Crystal & Space group & Case & Functional & Remark & Local magnetic moment on Mo [μ_B] \\
\hline
Cu & Fm-3m & solute Mo on the (111) surface, unreconstructed, with the A step (close-packed, with a square microfacet), on the vicinal (557) surface with terraces 12.4 Å wide, one Mo per 7.6 Å of step, with Mo in place of a top-layer Cu atom at the step's foot & r²SCAN+rVV10 on rescaled PBEsol geometries & relaxed with another moment than this method's; a lower electronic state may be missing & 1.7 \\